{"compound": "MgScPtRh", "space_group": "F-43m", "method": "rSCAN", "remark": "doubtful: the average over energy may be far from the value at the Fermi level itself, and can even change the other way", "average DOS within approximately ±0.2 eV of the Fermi level [states/eV per atom]": 0.458}
{"compound": "Na₃VH₆", "space_group": "R3̄", "method": "PBEsol", "average DOS within approximately ±0.2 eV of the Fermi level [states/eV per atom]": 0.700, "electron spin polarization in an energy window around EF [%]": 100, "maximum site-projected spin moment [μ_B]": 1.322}
{"compound": "Ti4GeC2S", "space_group": "P-6m2", "method": "HSEsol", "average DOS within approximately ±0.2 eV of the Fermi level [states/eV per atom]": 0.306}
{"compound": "Hf₂TiSe₃Te₃", "space_group": "P3m1", "system": "at a pressure of 0.5 GPa", "method": "rVV10", "average DOS within approximately ±0.2 eV of the Fermi level [states/eV per atom]": 0.306}
{"compound": "Nb₂GaP", "space_group": "R3̄m", "system": "lattice fixed to that of Zr₂GaP", "method": "r2SCAN", "average DOS within approximately ±0.2 eV of the Fermi level [states/eV per atom]": 0.667, "average vF [10⁵ m/s]": 3.742, "direction-averaged ωp [eV]": 4.119, "unscreened plasma energy in the basal plane [eV]": 4.121, "intraband plasma energy for polarisation parallel to the c axis [eV]": 4.116, "direction-averaged ρλ [10⁻¹⁶ Ω m²]": 11.94}
{"compound": "LaAg₂Al₂", "space_group": "I4/mmm", "system": "+3% uniaxial strain parallel to [110]", "method": "LDA", "average DOS within approximately ±0.2 eV of the Fermi level [states/eV per atom]": 0.595, "strain-induced change in total energy [meV atom⁻¹]": 3.605, "stress along the uniaxial loading direction (positive for tension) [GPa]": 1.889}
{"compound": "RuPt", "space_group": "R3̄m", "method": "r2SCAN", "average DOS within approximately ±0.2 eV of the Fermi level [states/eV per atom]": 0.910, "average vF [10⁵ m/s]": 5.614}
{"compound": "Mg₃Zr₂", "space_group": "R3̄m", "system": "(0001) plane strained biaxially by +2%", "method": "LDA (VWN)", "average DOS within approximately ±0.2 eV of the Fermi level [states/eV per atom]": 0.731}